## W2Mo2S7Se (space group No. 156), +0.75% biaxial strain in the (0001) plane
r²SCAN+D3(BJ) results
volume per atom: 18 Å³/atom

## CaGa2As2O7 (space group No. 155)
HSE06 results
theoretical direct gap Eg,dir: 5.474 eV